First-principles data

ordered Hf<sub>0.75</sub>Zr<sub>0.25</sub>SiS [I4mm] by RPBE => alloy formation enthalpy from the P4/nmm parent compounds ZrSiS and HfSiS -0.116 meV/atom
ordered Hf<sub>0.5</sub>Zr<sub>0.5</sub>SiS [Imma] by LDA (VWN) (remark: doubtful: it includes the strain energy of another functional's geometry) => alloy formation enthalpy from the P4/nmm parent compounds ZrSiS and HfSiS 0.350 meV/atom